Calculated properties

Task: estimate the r²SCAN+D3(BJ) result for ordered Na0.75Li0.25H3Si2O6 [P1, No. 1] (remark: doubtful: it includes the strain energy of another functional's geometry).
Answer: E_mix (ref. NaH3Si2O6 and LiH3Si2O6, both Fdd2) 0.399 meV per atom